HSE06 predicts that ordered Sn0.5Ge0.5Se in P2_1/m has a computed electronic band gap of 1.12 eV.